TM run on Ta2TiNi3Al18 [C2] (remark: doubtful: it includes the strain energy of another functional's geometry) finished: energy of mixing from TiNiAl6 and TaNiAl6 in the C2 structure = 1.011 meV/atom